When Rh(CH3CH(CH2)CH3)(CO)2 adsorbed on Al/Rh-terminated RhAl(110) is calculated with rev-vdW-DF2, the shortest bond from adsorbate Rh to surface Al is 2.39 Å, the shortest bond from adsorbate Rh to surface Rh is 2.80 Å, the shortest bond from adsorbate C to surface Rh is 2.10 Å, the longest Rh-C bond length within the adsorbate is 2.18 Å, the longest C-C bond length within the adsorbate is 1.53 Å and the C-O bond length within the adsorbate is 1.18 Å.